Calculated properties

PET-OMAD-S (machine-learned potential) run on Mg3Na2P2S in No. 123 finished: elastic tensor component C44 = 27.28 GPa, Poisson's ratio (Voigt–Reuss–Hill average) = 0.263, longitudinal sound velocity v_l (polycrystalline) = 6.256 km s⁻¹, polycrystalline shear wave velocity = 3.549 km s⁻¹, elastic Debye temperature θ_D = 441.6 K
DFT-PBEsol run on B2 GaNi in No. 221 finished: elastic tensor component C44 = 93.17 GPa, Poisson's ratio (Voigt–Reuss–Hill average) = 0.374
DFT-PBEsol run on cinnabar HgTe in P3121 finished: elastic tensor component C44 = 18.33 GPa, Poisson's ratio (Voigt–Reuss–Hill average) = 0.296, longitudinal sound velocity v_l (polycrystalline) = 2.380 km s⁻¹, polycrystalline shear wave velocity = 1.282 km s⁻¹, elastic Debye temperature θ_D = 137.2 K; vs measured: HgTe (F-43m): Poisson's ratio = 0.35 (290 K, Hill average from single-crystal stiffnesses), longitudinal speed of sound = 2.76 km/s (298 K); HgTe (cubic, F-43m): Debye temperature = 143 K
PET-OMAD-S+D3(BJ) (machine-learned potential) run on As2Ga3P in No. 119 finished: elastic tensor component C44 = 51.49 GPa, Poisson's ratio (Voigt–Reuss–Hill average) = 0.278, empirically predicted hardness H_V = 5.869 GPa, longitudinal sound velocity v_l (polycrystalline) = 4.975 km s⁻¹, polycrystalline shear wave velocity = 2.759 km s⁻¹, elastic Debye temperature θ_D = 330.9 K
PBE+D3 run on CsCl-type HgLi finished: elastic tensor component C44 = 27.00 GPa, Poisson's ratio (Voigt–Reuss–Hill average) = 0.275, longitudinal sound velocity v_l (polycrystalline) = 2.381 km s⁻¹, polycrystalline shear wave velocity = 1.328 km s⁻¹, elastic Debye temperature θ_D = 169.0 K
Tersoff (force field) run on SiGe in I-4m2 finished: elastic tensor component C44 = 68.22 GPa, Poisson's ratio (Voigt–Reuss–Hill average) = 0.235, empirically predicted hardness H_V = 8.378 GPa, longitudinal sound velocity v_l (polycrystalline) = 6.385 km s⁻¹, polycrystalline shear wave velocity = 3.757 km s⁻¹, elastic Debye temperature θ_D = 447.4 K
PET-OMAD-S (machine-learned potential) run on CuLiSb in No. 186 finished: elastic tensor component C44 = 18.45 GPa
DFT-PBEsol run on Ge2SSe in R-3m finished: elastic tensor component C44 = 73.37 GPa, Poisson's ratio (Voigt–Reuss–Hill average) = 0.201, longitudinal sound velocity v_l (polycrystalline) = 5.111 km s⁻¹, polycrystalline shear wave velocity = 3.126 km s⁻¹, elastic Debye temperature θ_D = 377.1 K
DFT-PBEsol run on AlSb2Tl in No. 115 (remark: doubtful) finished: elastic tensor component C44 = 26.17 GPa, Poisson's ratio (Voigt–Reuss–Hill average) = 0.325, longitudinal sound velocity v_l (polycrystalline) = 3.343 km s⁻¹, polycrystalline shear wave velocity = 1.701 km s⁻¹, elastic Debye temperature θ_D = 177.3 K
DFT-PBEsol run on LiPtGa2 in Fm-3m finished: elastic tensor component C44 = 71.52 GPa, Poisson's ratio (Voigt–Reuss–Hill average) = 0.356
DFT (LDA) run on BiS6Sb3 in No. 160 finished: elastic tensor component C44 = 35.72 GPa
MACE-MPA-0+D3(BJ) (machine-learned potential) run on AlBiO6Sc2 in No. 146 finished: elastic tensor component C44 = 63.08 GPa, Poisson's ratio (Voigt–Reuss–Hill average) = 0.327, longitudinal sound velocity v_l (polycrystalline) = 6.457 km s⁻¹, polycrystalline shear wave velocity = 3.272 km s⁻¹, elastic Debye temperature θ_D = 476.8 K